Task: estimate the LDA result for a sheet of Pt3SSe5 (P31m) (3 layers) (remark: doubtful).
Answer: E_vac − E_VBM 5.20 eV